Formula  Space group  Case  Theory  Remark  Result  lab value
PbAt2  No. 186  sheet, 2 monolayers  r²SCAN+rVV10  -  cleavage energy 0.2 J/m2  -
BaAgF5  P-1  neutral F vacancy (site 3 of 5), 28-atom cell  DFT-LDA  doubtful: a label or description may not fit the structure that was computed  largest spin moment on one atom 0.480 μB  -
HfTa2AlC2  No. 194  -  MACE-MPA-0 (machine-learned potential)  -  bulk modulus 228 GPa  -
rock-salt GaN  -  -  HLE16  -  computed widest gap near the Fermi level 1.286 eV; computed gap between filled and empty levels 1.286 eV  GaN (wurtzite, P63mc): band gap = 3.42 eV (300 K)
Ir3Zn  P-6m2  (11-20) surface, 6.8 Å film  DFT-LDA  doubtful: it includes the strain energy of another functional's geometry  surface energy 3.5 J/m2  -
VFe2Sn3  No. 65  -  PBEsol+DMFT  -  largest lasting moment of a d shell in the paramagnet 1.819 μB; largest instantaneous moment of a d shell 2.319 μB  -
CdI2-type SiS2  P-3m1  Br substituting for S, 1 in 36  r²SCAN+D3(BJ)  -  substitution energy 0.7 eV  -
Hf2Zr3C2N3  No. 139  (110) facet, 6.9-Å-thick slab  r²SCAN  -  work function 2.6 eV  -
Nb2CuCS2  No. 156  neutral Cu-on-Nb antisite (3-fold site), periodic cell with 24 atoms  DFT-LDA  -  density of states within about 0.4 eV of the Fermi level 0.307 states/eV per atom  -
InGa3PAs3  No. 160  (11-20) facet, 6.1-Å-thick slab  GGA-PBEsol  -  electron affinity 4.8 eV  -
SbTeBr  P3m1  sheet, 2 layers  LAK  doubtful  electron affinity 5.8 eV  -
HfZrS4  No. 15  sheet, layer count 1  PET-OMAD-S+D3(BJ) (machine-learned potential)  -  formation energy -1.6 eV/atom  -
Ba3CaRu2O9  P63/mmc  neutral Ru interstitial, 30-atom cell, from the pure elements  r²SCAN  not the ground state  formation energy 3.2 eV  -
InP  -  substitutional Fe impurity at the In site, on 1 of 16 sublattice sites  DFT-LDA  doubtful: it includes the strain energy of another functional's geometry  substitution energy 2.4 eV  -
MnP-type WP  Pnma  Cd substituting for W, 1 in 16  HSE  -  substitution energy 2.6 eV  -
beta-BiFeO3  Pnma  (100) surface, 5.5 Å film  HSE  not the ground state  magnetic moment 1.0 μB/atom  -